Computed values

Crystal & Space group & Method & Density of states within about 0.2 eV of the Fermi level [states/eV per atom] \\
\hline
Ba2CaNbS6 & C2/m & DFT (PBEsol) & 0.552 \\